Computed values

CH2NCC adsorbed on Ni/Si-terminated NiSi(111)
functional: rev-vdW-DF2
shortest bond from adsorbate C to surface Si: 1.88 Å
shortest bond from adsorbate C to surface Ni: 1.99 Å
shortest bond from adsorbate N to surface Si: 1.85 Å
C-C bond length within the adsorbate: 1.43 Å
longest C-N bond length within the adsorbate: 1.43 Å
C-H bond length within the adsorbate: 1.10 Å